Relaxed structures from a DFT study of the intrinsic stacking fault on (111) in a random zinc-blende Cd0.75Hg0.25Te alloy

They can include metastable forms and reference structures, such as a clean host or a free molecule. Learned potentials proposed many of the starting structures, and made any amorphous part.

The alloy (54 Cd, 18 Hg and 72 Te atoms), relaxed in r2SCAN:
144
Lattice="13.919 -8.0361 0 0 16.0723 0 2.3198 1.3394 22.7488" pbc="T T T"
Hg 9.277 -2.681 0.473
Hg 13.921 -2.68 0.47
Cd 2.322 1.339 0.474
Cd 6.958 1.342 0.475
Hg 11.599 1.34 0.473
Cd 4.644 5.357 0.473
Cd 9.281 5.36 0.474
Cd 13.92 5.361 0.472
Cd 2.322 9.375 0.47
Cd 6.96 9.371 0.471
Cd 11.601 9.376 0.475
Cd 4.639 13.395 0.472
Te 9.273 -2.684 3.32
Te 13.926 -2.682 3.316
Te 2.322 1.339 3.314
Te 6.96 1.339 3.315
Te 11.593 1.339 3.317
Te 4.641 5.357 3.313
Te 9.28 5.357 3.313
Te 13.92 5.366 3.311
Te 2.319 9.369 3.308
Te 6.966 9.37 3.311
Te 11.601 9.375 3.314
Te 4.641 13.401 3.312
Cd 13.919 -5.36 4.262
Cd 6.96 -1.337 4.269
Hg 11.6 -1.342 4.264
Cd 4.64 2.679 4.264
Cd 9.277 2.681 4.268
Hg 13.917 2.678 4.26
Cd 2.323 6.696 4.268
Cd 6.959 6.696 4.264
Cd 11.598 6.698 4.264
Hg 4.639 10.713 4.261
Cd 9.282 10.709 4.264
Cd 2.321 14.732 4.267
Te 13.926 -5.354 7.108
Te 6.962 -1.339 7.114
Te 11.601 -1.345 7.119
Te 4.642 2.679 7.11
Te 9.279 2.681 7.113
Te 13.924 2.681 7.114
Te 2.321 6.696 7.112
Te 6.959 6.691 7.109
Te 11.598 6.691 7.109
Te 4.635 10.719 7.113
Te 9.28 10.718 7.109
Te 2.319 14.733 7.111
Cd 9.279 -2.679 8.065
Cd 13.923 -2.679 8.065
Cd 2.322 1.337 8.061
Cd 6.963 1.339 8.061
Hg 11.603 1.338 8.074
Cd 4.64 5.358 8.063
Cd 9.279 5.357 8.065
Cd 13.918 5.361 8.061
Cd 2.32 9.372 8.062
Hg 6.958 9.376 8.069
Hg 11.602 9.375 8.068
Cd 4.641 13.399 8.057
Te 9.287 -2.683 10.908
Te 13.922 -2.678 10.91
Te 2.322 1.341 10.905
Te 6.956 1.339 10.907
Te 11.602 1.338 10.923
Te 4.64 5.356 10.909
Te 9.279 5.364 10.909
Te 13.913 5.355 10.906
Te 2.319 9.376 10.908
Te 6.96 9.375 10.921
Te 11.601 9.376 10.92
Te 4.641 13.389 10.904
Cd 13.925 -5.358 11.854
Hg 6.961 -1.342 11.863
Cd 11.6 -1.342 11.86
Cd 4.638 2.677 11.856
Hg 9.275 2.68 11.865
Cd 13.923 2.682 11.859
Cd 2.322 6.697 11.854
Cd 6.957 6.693 11.858
Cd 11.601 6.696 11.858
Cd 4.638 10.715 11.857
Cd 9.28 10.715 11.858
Hg 2.321 14.73 11.864
Te 13.915 -5.352 14.694
Te 6.966 -1.342 14.706
Te 11.601 -1.34 14.699
Te 4.645 2.684 14.694
Te 9.279 2.68 14.712
Te 13.918 2.681 14.698
Te 2.32 6.709 14.694
Te 6.959 6.699 14.699
Te 11.591 6.695 14.696
Te 4.638 10.716 14.697
Te 9.28 10.715 14.699
Te 2.321 14.731 14.705
Cd 11.597 -4.017 15.648
Hg 4.641 0.003 15.65
Cd 9.285 0 15.643
Cd 13.916 0.003 15.645
Hg 2.321 4.022 15.643
Cd 6.958 4.023 15.649
Cd 11.601 4.019 15.645
Cd 4.641 8.037 15.646
Cd 9.278 8.038 15.647
Hg 13.918 8.039 15.646
Cd 2.32 12.052 15.647
Cd 6.957 12.051 15.642
Te 11.602 -4.022 18.485
Te 4.637 0.006 18.496
Te 9.271 -0.002 18.483
Te 13.92 -0.002 18.483
Te 2.317 4.02 18.492
Te 6.96 4.017 18.488
Te 11.597 4.027 18.484
Te 4.636 8.034 18.486
Te 9.277 8.036 18.487
Te 13.916 8.038 18.495
Te 2.309 12.049 18.485
Te 6.95 12.043 18.481
Hg 9.271 -2.685 19.431
Cd 13.914 -2.675 19.432
Cd 2.315 1.342 19.433
Cd 6.96 1.34 19.438
Hg 11.593 1.339 19.434
Cd 4.639 5.357 19.429
Cd 9.277 5.358 19.435
Cd 13.917 5.358 19.434
Cd 2.316 9.373 19.433
Cd 6.956 9.369 19.435
Cd 11.594 9.375 19.434
Hg 4.634 13.393 19.436
Te 9.271 -2.685 22.276
Te 13.919 -2.683 22.271
Te 2.322 1.343 22.275
Te 6.962 1.34 22.276
Te 11.596 1.34 22.277
Te 4.651 5.352 22.27
Te 9.283 5.358 22.275
Te 13.921 5.369 22.273
Te 2.324 9.379 22.271
Te 6.96 9.373 22.274
Te 11.602 9.377 22.275
Te 4.639 13.394 22.285

The alloy (54 Cd, 18 Hg and 72 Te atoms), relaxed in r2SCAN:
144
Lattice="13.919 -8.0361 0 0 16.0723 0 -2.3198 1.3394 22.7487" pbc="T T T"
Cd 11.599 -6.696 0.475
Cd 4.636 -2.676 0.471
Hg 9.275 -2.681 0.472
Cd 2.319 1.34 0.475
Cd 6.955 1.343 0.475
Hg 11.596 1.34 0.47
Hg -0.001 5.356 0.471
Cd 4.641 5.358 0.473
Cd 9.278 5.36 0.473
Cd 2.319 9.375 0.472
Cd 6.957 9.372 0.471
Cd -0.002 13.397 0.473
Te 11.602 -6.697 3.314
Te 4.641 -2.671 3.311
Te 9.275 -2.683 3.319
Te 2.322 1.34 3.315
Te 6.96 1.34 3.315
Te 11.593 1.34 3.315
Te 0.007 5.354 3.317
Te 4.641 5.358 3.313
Te 9.281 5.358 3.313
Te 2.32 9.37 3.311
Te 6.969 9.371 3.311
Te 0.001 13.403 3.313
Cd 9.282 -5.36 4.265
Cd 2.322 -1.34 4.268
Cd 6.961 -1.336 4.265
Hg 11.601 -1.342 4.266
Cd 0.001 2.677 4.265
Cd 4.641 2.679 4.264
Cd 9.275 2.681 4.264
Cd 2.323 6.698 4.267
Cd 6.96 6.697 4.264
Cd 11.599 6.697 4.266
Hg -0.001 10.715 4.261
Hg 4.641 10.713 4.262
Te 9.287 -5.355 7.11
Te 2.322 -1.34 7.112
Te 6.963 -1.346 7.109
Te 11.602 -1.34 7.123
Te 0.003 2.679 7.111
Te 4.639 2.681 7.11
Te 9.286 2.681 7.109
Te 2.321 6.692 7.111
Te 6.96 6.691 7.109
Te 11.599 6.697 7.111
Te -0.003 10.718 7.115
Te 4.642 10.717 7.113
Cd 11.603 -6.699 8.063
Cd 4.642 -2.676 8.062
Cd 9.282 -2.68 8.066
Cd 2.324 1.337 8.059
Hg 6.962 1.338 8.071
Cd 11.601 1.339 8.065
Cd 0.003 5.357 8.064
Cd 4.642 5.358 8.065
Cd 9.28 5.358 8.061
Hg 2.321 9.377 8.069
Hg 6.961 9.374 8.068
Cd 0.001 13.399 8.057
Te 11.601 -6.696 10.907
Te 4.647 -2.684 10.906
Te 9.281 -2.679 10.911
Te 2.316 1.339 10.906
Te 6.962 1.337 10.92
Te 11.598 1.34 10.91
Te 0 5.356 10.911
Te 4.639 5.363 10.909
Te 9.273 5.355 10.906
Te 2.32 9.374 10.922
Te 6.961 9.375 10.921
Te 0 13.388 10.904
Cd 9.284 -5.359 11.855
Cd 6.959 -1.343 11.858
Cd 11.601 -1.34 11.855
Cd -0.001 2.675 11.857
Hg 4.635 2.679 11.863
Cd 9.281 2.682 11.857
Cd 2.317 6.693 11.859
Cd 6.96 6.696 11.858
Hg 11.6 6.693 11.865
Cd -0.002 10.714 11.858
Cd 4.64 10.715 11.859
Hg 2.321 14.73 11.862
Te 9.274 -5.352 14.694
Te 2.326 -1.343 14.705
Te 6.96 -1.34 14.697
Te 11.598 -1.327 14.695
Te 0.005 2.683 14.695
Te 4.638 2.68 14.71
Te 9.277 2.681 14.697
Te 2.318 6.699 14.7
Te 6.951 6.695 14.697
Te 11.599 6.694 14.705
Te -0.003 10.715 14.698
Te 4.639 10.715 14.7
Cd 6.957 -4.017 15.647
Hg 11.6 -4.015 15.643
Hg 0.001 0.002 15.65
Cd 4.644 0 15.642
Cd 9.275 0.003 15.644
Cd 2.319 4.022 15.649
Cd 6.961 4.019 15.644
Cd 11.598 4.015 15.646
Cd 0 8.037 15.647
Cd 4.637 8.039 15.648
Hg 9.278 8.039 15.646
Cd 2.316 12.051 15.642
Te 6.965 -4.022 18.485
Te 11.6 -4.016 18.492
Te 0.001 0.005 18.496
Te 4.634 -0.002 18.482
Te 9.283 -0.002 18.483
Te 2.323 4.017 18.488
Te 6.96 4.027 18.484
Te 11.591 4.013 18.485
Te -0.001 8.034 18.486
Te 4.64 8.037 18.487
Te 9.28 8.038 18.495
Te 2.313 12.044 18.482
Cd 11.597 -6.694 19.433
Cd 9.277 -2.675 19.431
Cd 2.323 1.34 19.438
Hg 6.956 1.339 19.433
Cd 11.598 1.336 19.433
Cd 0.002 5.357 19.43
Cd 4.64 5.358 19.435
Cd 9.28 5.358 19.434
Cd 2.318 9.37 19.437
Cd 6.957 9.376 19.434
Hg -0.004 13.393 19.437
Hg 4.634 13.388 19.431
Te 11.599 -6.693 22.275
Te 9.277 -2.683 22.27
Te 2.319 1.341 22.276
Te 6.952 1.34 22.276
Te 11.601 1.342 22.271
Te 0.009 5.353 22.271
Te 4.641 5.359 22.275
Te 9.279 5.369 22.272
Te 2.317 9.374 22.275
Te 6.959 9.378 22.275
Te -0.004 13.394 22.285
Te 4.629 13.388 22.276

The alloy (54 Cd, 18 Hg and 72 Te atoms), relaxed in r2SCAN:
144
Lattice="13.919 -8.0361 0 0 16.0723 0 0 -2.6787 22.7486" pbc="T T T"
Cd 11.6 -6.698 0.474
Cd 4.638 -2.679 0.473
Hg 9.276 -2.683 0.474
Cd 2.32 1.337 0.474
Cd 6.957 1.34 0.474
Hg 11.598 1.338 0.471
Hg 0.001 5.354 0.47
Cd 4.642 5.355 0.474
Cd 9.28 5.358 0.474
Cd 2.321 9.373 0.472
Cd 6.958 9.369 0.471
Cd 0 13.395 0.473
Te 11.602 -6.696 3.313
Te 4.642 -2.671 3.313
Te 9.274 -2.682 3.321
Te 2.321 1.34 3.314
Te 6.96 1.34 3.313
Te 11.594 1.341 3.315
Te 0.007 5.355 3.316
Te 4.641 5.357 3.314
Te 9.282 5.359 3.314
Te 2.32 9.371 3.311
Te 6.968 9.372 3.31
Te 0.002 13.404 3.312
Cd 9.283 -5.359 4.265
Cd 2.322 -1.339 4.268
Cd 6.961 -1.336 4.268
Hg 11.6 -1.341 4.264
Cd 0.001 2.677 4.265
Cd 4.64 2.681 4.263
Cd 9.276 2.683 4.265
Cd 2.323 6.696 4.265
Cd 6.96 6.694 4.261
Cd 11.599 6.698 4.264
Hg -0.001 10.717 4.263
Hg 4.641 10.715 4.265
Te 9.282 -5.364 7.11
Te 2.322 -1.338 7.112
Te 6.959 -1.336 7.113
Te 11.604 -1.337 7.119
Te 0.001 2.679 7.111
Te 4.64 2.673 7.109
Te 9.279 2.673 7.11
Te 2.315 6.7 7.109
Te 6.961 6.701 7.107
Te 11.605 6.701 7.109
Te 0 10.716 7.118
Te 4.642 10.715 7.119
Cd 11.602 -6.695 8.065
Cd 4.643 -2.678 8.06
Hg 9.282 -2.681 8.074
Cd 2.319 1.341 8.062
Cd 6.96 1.34 8.066
Cd 11.6 1.343 8.063
Cd 0.003 5.355 8.064
Hg 4.641 5.358 8.067
Hg 9.28 5.356 8.067
Cd 2.321 9.378 8.058
Cd 6.961 9.377 8.063
Cd 0.002 13.394 8.062
Te 11.601 -6.697 10.909
Te 4.636 -2.68 10.907
Te 9.282 -2.682 10.923
Te 2.319 1.338 10.908
Te 6.958 1.345 10.909
Te 11.593 1.337 10.908
Te -0.001 5.357 10.909
Te 4.639 5.356 10.919
Te 9.281 5.357 10.919
Te 2.32 9.371 10.905
Te 6.967 9.37 10.907
Te 0.001 13.395 10.907
Cd 9.28 -5.362 11.859
Cd 2.318 -1.342 11.856
Hg 6.955 -1.339 11.865
Cd 11.602 -1.337 11.859
Cd 0.002 2.678 11.854
Cd 4.636 2.675 11.858
Cd 9.28 2.678 11.858
Cd 2.317 6.696 11.857
Cd 6.959 6.696 11.857
Cd 11.604 6.695 11.854
Hg 0.001 10.711 11.866
Hg 4.641 10.712 11.863
Te 9.281 -5.359 14.698
Te 2.325 -1.335 14.694
Te 6.958 -1.339 14.712
Te 11.598 -1.338 14.698
Te -0.001 2.69 14.693
Te 4.638 2.68 14.698
Te 9.271 2.676 14.697
Te 2.318 6.696 14.697
Te 6.959 6.696 14.698
Te 11.594 6.701 14.694
Te 0 10.712 14.707
Te 4.646 10.711 14.706
Cd 6.964 -4.019 15.643
Cd 11.596 -4.016 15.645
Hg 0.001 0.003 15.643
Cd 4.638 0.004 15.649
Cd 9.281 0 15.645
Cd 2.32 4.018 15.646
Cd 6.957 4.02 15.647
Hg 11.597 4.021 15.646
Cd 0 8.032 15.647
Cd 4.637 8.032 15.642
Cd 9.276 8.036 15.647
Hg 2.321 12.057 15.65
Te 6.953 -4.017 18.483
Te 11.601 -4.018 18.483
Te -0.001 0.004 18.492
Te 4.641 0.001 18.488
Te 9.279 0.011 18.484
Te 13.91 -0.003 18.485
Te 2.318 4.018 18.486
Te 6.958 4.021 18.487
Te 11.598 4.022 18.495
Te 4.632 8.028 18.481
Te 9.283 8.034 18.485
Te 2.319 12.062 18.496
Cd 11.595 -6.691 19.431
Cd 4.642 -2.676 19.438
Hg 9.275 -2.676 19.434
Cd 13.917 -2.68 19.433
Cd 2.321 1.341 19.429
Cd 6.958 1.342 19.435
Cd 11.599 1.342 19.434
Cd 4.637 5.353 19.436
Cd 9.275 5.36 19.434
Cd 13.916 5.362 19.432
Hg 2.315 9.377 19.436
Hg 6.953 9.372 19.431
Te 11.598 -6.703 22.27
Te 4.641 -2.681 22.277
Te 9.275 -2.68 22.277
Te 2.331 1.332 22.27
Te 6.963 1.338 22.275
Te 11.6 1.348 22.272
Te 0.004 5.358 22.271
Te 4.639 5.353 22.275
Te 9.28 5.357 22.275
Te 2.318 9.374 22.285
Te 6.95 9.368 22.276
Te 0.001 13.395 22.275

The alloy (54 Cd, 18 Hg and 72 Te atoms), relaxed in r2SCAN:
144
Lattice="13.919 -8.0361 0 0 16.0723 0 -2.3198 1.3394 22.7485" pbc="T T T"
Cd 11.601 -6.698 0.476
Cd 4.639 -2.678 0.471
Hg 9.277 -2.682 0.474
Cd 2.322 1.338 0.476
Cd 6.959 1.342 0.473
Hg 11.599 1.338 0.473
Hg 0.002 5.355 0.471
Cd 4.644 5.356 0.473
Cd 9.281 5.358 0.473
Cd 2.322 9.373 0.471
Cd 6.96 9.371 0.47
Cd 0.001 13.394 0.475
Te 11.599 -6.696 3.315
Te 4.64 -2.67 3.312
Te 9.273 -2.681 3.321
Te 2.32 1.34 3.316
Te 6.958 1.342 3.313
Te 11.593 1.34 3.317
Te 0.005 5.355 3.317
Te 4.64 5.358 3.313
Te 9.28 5.359 3.314
Te 2.319 9.372 3.31
Te 6.966 9.374 3.309
Te 0 13.402 3.314
Cd 9.281 -5.36 4.261
Cd 2.32 -1.339 4.264
Cd 6.96 -1.334 4.261
Hg 11.599 -1.341 4.264
Cd -0.001 2.677 4.261
Cd 4.639 2.681 4.261
Cd 9.275 2.681 4.261
Cd 2.323 6.698 4.261
Cd 6.958 6.699 4.256
Cd 11.596 6.698 4.262
Hg -0.002 10.714 4.26
Hg 4.639 10.716 4.26
Te 9.282 -5.35 7.1
Te 2.322 -1.339 7.103
Te 6.956 -1.342 7.1
Te 11.606 -1.343 7.112
Te 0.001 2.678 7.102
Te 4.64 2.679 7.101
Te 9.28 2.685 7.099
Te 2.313 6.692 7.099
Te 6.96 6.69 7.095
Te 11.607 6.693 7.1
Te 0.001 10.715 7.11
Te 4.642 10.721 7.105
Cd 4.64 0.003 8.05
Hg 4.64 8.036 8.049
Cd 2.32 12.056 8.05
Cd 6.964 -4.019 8.055
Cd 11.602 -4.023 8.058
Cd 0.002 0 8.053
Hg 9.281 0 8.055
Cd 2.322 4.016 8.053
Cd 6.957 4.014 8.055
Cd 11.598 4.018 8.053
Cd 0.004 8.04 8.056
Hg 9.28 8.035 8.05
Te 6.959 -4.019 10.9
Te 11.601 -4.019 10.903
Te 0.002 0.002 10.898
Te 4.647 -0.001 10.895
Te 9.28 0 10.909
Te 2.316 4.02 10.898
Te 6.966 4.02 10.897
Te 11.6 4.012 10.898
Te 0.002 8.036 10.902
Te 4.639 8.036 10.905
Te 9.275 8.039 10.903
Te 2.321 12.046 10.897
Cd 9.281 -5.356 11.849
Cd 11.602 -1.341 11.85
Cd 6.959 6.695 11.849
Hg 2.324 -1.34 11.854
Cd 6.961 -1.342 11.853
Cd 0 2.675 11.852
Hg 4.64 2.68 11.856
Cd 9.281 2.681 11.852
Cd 2.321 6.695 11.852
Hg 11.598 6.698 11.857
Cd 0.001 10.716 11.853
Cd 4.641 10.715 11.851
Te 9.277 -5.354 14.696
Te 2.323 -1.342 14.704
Te 6.96 -1.341 14.697
Te 11.598 -1.331 14.695
Te 0.004 2.682 14.697
Te 4.638 2.68 14.707
Te 9.277 2.68 14.697
Te 2.32 6.698 14.698
Te 6.953 6.696 14.695
Te 11.599 6.694 14.706
Te -0.003 10.715 14.697
Te 4.64 10.716 14.697
Cd 6.958 -4.018 15.646
Cd 4.643 0 15.64
Cd 9.276 0.002 15.644
Cd 2.319 4.022 15.647
Cd 6.96 4.02 15.643
Cd 11.598 4.015 15.646
Cd 0.001 8.036 15.645
Cd 4.639 8.039 15.646
Cd 2.317 12.052 15.641
Hg 11.6 -4.017 15.651
Hg 0 0.001 15.655
Hg 9.279 8.038 15.652
Te 6.964 -4.021 18.484
Te 11.598 -4.016 18.498
Te -0.001 0.006 18.499
Te 4.632 0 18.48
Te 9.281 -0.001 18.483
Te 2.321 4.018 18.487
Te 6.958 4.028 18.482
Te 11.589 4.013 18.485
Te -0.002 8.035 18.485
Te 4.638 8.038 18.486
Te 9.277 8.038 18.499
Te 2.312 12.045 18.48
Cd 11.596 -6.694 19.436
Cd 9.274 -2.673 19.433
Cd 2.323 1.341 19.437
Hg 6.954 1.34 19.433
Cd 11.597 1.337 19.433
Cd 0.002 5.358 19.43
Cd 4.639 5.359 19.433
Cd 9.278 5.357 19.435
Cd 2.317 9.37 19.435
Cd 6.955 9.377 19.434
Hg -0.005 13.392 19.437
Hg 4.633 13.389 19.43
Te 11.602 -6.696 22.278
Te 9.279 -2.684 22.272
Te 2.322 1.339 22.276
Te 6.956 1.339 22.276
Te 11.604 1.34 22.271
Te 0.012 5.351 22.271
Te 4.644 5.357 22.273
Te 9.281 5.366 22.273
Te 2.32 9.372 22.274
Te 6.962 9.376 22.275
Te -0.001 13.392 22.285
Te 4.632 13.387 22.275

The alloy (54 Cd, 18 Hg and 72 Te atoms), relaxed in r2SCAN:
144
Lattice="13.919 -8.0361 0 0 16.0723 0 0 -2.6787 22.7487" pbc="T T T"
Cd 11.599 -6.695 0.475
Cd 4.638 -2.676 0.472
Hg 9.275 -2.68 0.474
Cd 2.321 1.34 0.475
Cd 6.958 1.344 0.474
Hg 11.598 1.34 0.473
Hg 0.001 5.357 0.47
Cd 4.643 5.358 0.472
Cd 9.28 5.361 0.473
Cd 2.32 9.375 0.473
Cd 6.958 9.373 0.471
Cd 0 13.397 0.475
Te 11.601 -6.699 3.314
Te 4.642 -2.672 3.313
Te 9.274 -2.684 3.321
Te 2.322 1.338 3.315
Te 6.96 1.339 3.313
Te 11.595 1.337 3.317
Te 0.006 5.352 3.316
Te 4.642 5.355 3.312
Te 9.282 5.356 3.312
Te 2.32 9.369 3.312
Te 6.967 9.371 3.31
Te 0.002 13.399 3.314
Cd 9.282 -5.363 4.261
Cd 2.322 -1.341 4.264
Cd 6.961 -1.336 4.263
Hg 11.6 -1.344 4.262
Cd 0.001 2.675 4.261
Cd 4.641 2.678 4.26
Cd 9.277 2.679 4.261
Cd 2.324 6.695 4.26
Cd 6.961 6.696 4.256
Cd 11.599 6.696 4.26
Hg -0.001 10.713 4.262
Hg 4.64 10.713 4.263
Te 9.282 -5.35 7.099
Te 2.322 -1.338 7.103
Te 6.955 -1.34 7.101
Te 11.606 -1.343 7.11
Te 0.001 2.679 7.102
Te 4.64 2.68 7.101
Te 9.28 2.687 7.099
Te 2.313 6.691 7.097
Te 6.961 6.689 7.095
Te 11.609 6.693 7.099
Te 0.001 10.717 7.112
Te 4.642 10.721 7.108
Hg 4.641 8.035 8.048
Hg 9.281 8.036 8.049
Cd 6.964 -4.017 8.053
Cd 11.601 -4.022 8.056
Cd 0.002 0.002 8.055
Cd 4.642 0.003 8.053
Hg 9.281 0.002 8.054
Cd 2.321 4.016 8.053
Cd 6.958 4.015 8.056
Cd 11.599 4.018 8.055
Cd 0.003 8.04 8.053
Cd 2.32 12.055 8.051
Te 6.965 -4.018 10.897
Te 11.599 -4.018 10.901
Te 0.002 0.001 10.9
Te 4.635 0.003 10.898
Te 9.284 0.005 10.907
Te 2.321 4.018 10.898
Te 6.957 4.017 10.9
Te 11.595 4.022 10.899
Te -0.001 8.032 10.898
Te 4.64 8.029 10.902
Te 9.279 8.037 10.904
Te 2.322 12.057 10.899
Cd 0.001 2.678 11.848
Cd 6.961 6.695 11.849
Cd 11.602 6.698 11.848
Cd 9.28 -5.357 11.851
Cd 2.319 -1.34 11.853
Hg 6.96 -1.338 11.857
Cd 11.6 -1.341 11.852
Cd 4.64 2.678 11.852
Cd 9.279 2.684 11.852
Cd 2.318 6.697 11.851
Hg 0.002 10.716 11.86
Hg 4.641 10.712 11.855
Te 9.28 -5.359 14.697
Te 2.323 -1.337 14.697
Te 6.958 -1.339 14.71
Te 11.597 -1.339 14.697
Te -0.001 2.687 14.694
Te 4.639 2.68 14.698
Te 9.272 2.677 14.697
Te 2.317 6.696 14.696
Te 6.959 6.697 14.696
Te 11.596 6.7 14.695
Te 0 10.712 14.707
Te 4.643 10.712 14.706
Cd 6.964 -4.02 15.641
Cd 11.596 -4.017 15.644
Cd 4.638 0.004 15.648
Cd 9.281 0.001 15.644
Cd 2.32 4.018 15.645
Cd 6.958 4.021 15.646
Cd -0.001 8.032 15.646
Cd 4.637 8.033 15.641
Cd 9.277 8.036 15.646
Hg 0.001 0.002 15.65
Hg 11.599 4.021 15.652
Hg 2.32 12.055 15.656
Te 6.953 -4.019 18.481
Te 11.601 -4.02 18.482
Te -0.001 0.002 18.497
Te 4.641 -0.001 18.487
Te 9.279 0.009 18.483
Te 13.91 -0.006 18.484
Te 2.318 4.016 18.485
Te 6.958 4.019 18.486
Te 11.598 4.019 18.499
Te 4.632 8.025 18.48
Te 9.283 8.032 18.484
Te 2.319 12.06 18.5
Cd 11.594 -6.692 19.432
Cd 4.643 -2.678 19.438
Hg 9.275 -2.678 19.434
Cd 13.917 -2.682 19.433
Cd 2.322 1.339 19.43
Cd 6.959 1.341 19.433
Cd 11.599 1.338 19.434
Cd 4.637 5.352 19.435
Cd 9.275 5.359 19.434
Cd 13.916 5.36 19.436
Hg 2.315 9.373 19.437
Hg 6.952 9.37 19.43
Te 11.597 -6.7 22.271
Te 4.641 -2.677 22.277
Te 9.275 -2.677 22.277
Te 2.331 1.335 22.27
Te 6.963 1.342 22.273
Te 11.601 1.351 22.272
Te 0.004 5.361 22.271
Te 4.638 5.357 22.274
Te 9.28 5.36 22.275
Te 2.318 9.376 22.286
Te 6.95 9.371 22.276
Te 0.001 13.398 22.278

The alloy (54 Cd, 18 Hg and 72 Te atoms), relaxed in r2SCAN:
144
Lattice="13.919 -8.0361 0 0 16.0723 0 2.3198 1.3394 22.7487" pbc="T T T"
Hg 9.274 -2.682 0.474
Hg 13.919 -2.681 0.47
Cd 2.319 1.338 0.476
Cd 6.956 1.342 0.474
Hg 11.596 1.338 0.472
Cd 4.642 5.356 0.473
Cd 9.279 5.359 0.473
Cd 13.917 5.358 0.474
Cd 2.319 9.373 0.471
Cd 6.957 9.37 0.47
Cd 11.598 9.375 0.475
Cd 4.637 13.394 0.472
Te 9.276 -2.681 3.321
Te 13.928 -2.682 3.316
Te 2.323 1.34 3.315
Te 6.961 1.342 3.314
Te 11.596 1.34 3.316
Te 4.643 5.358 3.313
Te 9.283 5.359 3.313
Te 13.922 5.366 3.314
Te 2.322 9.371 3.31
Te 6.969 9.373 3.309
Te 11.603 9.376 3.314
Te 4.643 13.403 3.312
Cd 13.921 -5.359 4.261
Cd 6.963 -1.335 4.263
Hg 11.602 -1.342 4.262
Cd 4.642 2.68 4.261
Cd 9.278 2.681 4.262
Hg 13.92 2.678 4.26
Cd 2.326 6.697 4.262
Cd 6.962 6.699 4.257
Cd 11.6 6.698 4.259
Hg 4.641 10.715 4.26
Cd 9.284 10.712 4.261
Cd 2.323 14.733 4.265
Te 13.92 -5.358 7.102
Te 6.955 -1.343 7.102
Te 11.607 -1.344 7.11
Te 4.639 2.678 7.102
Te 9.279 2.686 7.1
Te 13.919 2.679 7.109
Te 2.313 6.691 7.1
Te 6.959 6.689 7.096
Te 11.607 6.692 7.098
Te 4.64 10.721 7.105
Te 9.281 10.721 7.099
Te 2.321 14.733 7.103
Hg 4.64 8.036 8.049
Hg 9.28 8.035 8.049
Cd 2.318 12.057 8.049
Cd 11.601 -4.023 8.056
Cd 4.641 0 8.053
Hg 9.281 0.001 8.053
Cd 13.922 0.003 8.055
Cd 2.321 4.016 8.056
Cd 6.959 4.014 8.055
Cd 11.598 4.017 8.053
Cd 13.921 8.037 8.053
Cd 6.964 12.053 8.053
Te 11.598 -4.019 10.901
Te 4.641 0.002 10.899
Te 9.284 0 10.904
Te 13.919 0.001 10.901
Te 2.321 4.018 10.901
Te 6.955 4.019 10.899
Te 11.606 4.022 10.898
Te 4.639 8.036 10.905
Te 9.278 8.036 10.904
Te 13.914 8.039 10.898
Te 2.319 12.049 10.897
Te 6.959 12.046 10.898
Cd 13.921 -5.357 11.849
Cd 2.319 6.695 11.848
Cd 6.959 6.695 11.85
Cd 11.598 6.698 11.85
Hg 6.962 -1.342 11.856
Cd 11.603 -1.342 11.852
Cd 4.638 2.676 11.853
Hg 9.282 2.682 11.857
Cd 13.919 2.679 11.853
Cd 4.637 10.716 11.852
Cd 9.279 10.715 11.851
Hg 2.32 14.734 11.858
Te 13.916 -5.353 14.695
Te 6.963 -1.342 14.706
Te 11.6 -1.34 14.697
Te 4.643 2.682 14.697
Te 9.278 2.68 14.709
Te 13.917 2.68 14.697
Te 2.319 6.706 14.694
Te 6.96 6.699 14.697
Te 11.593 6.696 14.695
Te 4.637 10.715 14.697
Te 9.28 10.716 14.697
Te 2.32 14.731 14.706
Cd 11.597 -4.017 15.646
Cd 9.283 0 15.642
Cd 13.916 0.002 15.644
Cd 6.958 4.023 15.648
Cd 11.601 4.02 15.644
Cd 4.641 8.036 15.645
Cd 9.279 8.039 15.646
Cd 2.319 12.051 15.646
Cd 6.957 12.051 15.641
Hg 4.639 0.002 15.656
Hg 2.321 4.02 15.651
Hg 13.919 8.039 15.651
Te 11.604 -4.021 18.484
Te 4.639 0.006 18.5
Te 9.273 0 18.482
Te 13.921 -0.001 18.482
Te 2.319 4.021 18.497
Te 6.962 4.018 18.487
Te 11.599 4.028 18.483
Te 4.638 8.035 18.485
Te 9.279 8.038 18.486
Te 13.918 8.039 18.498
Te 2.311 12.049 18.484
Te 6.952 12.044 18.481
Hg 9.273 -2.683 19.43
Cd 13.914 -2.673 19.433
Cd 2.317 1.342 19.436
Cd 6.963 1.341 19.438
Hg 11.595 1.341 19.434
Cd 4.642 5.358 19.43
Cd 9.279 5.36 19.434
Cd 13.919 5.358 19.434
Cd 2.318 9.373 19.432
Cd 6.957 9.37 19.435
Cd 11.595 9.377 19.434
Hg 4.635 13.392 19.437
Te 9.268 -2.685 22.276
Te 13.916 -2.684 22.271
Te 2.319 1.341 22.278
Te 6.959 1.339 22.277
Te 11.593 1.339 22.277
Te 4.649 5.351 22.271
Te 9.281 5.357 22.274
Te 13.919 5.367 22.272
Te 2.322 9.377 22.27
Te 6.957 9.372 22.274
Te 11.599 9.376 22.275
Te 4.637 13.392 22.286
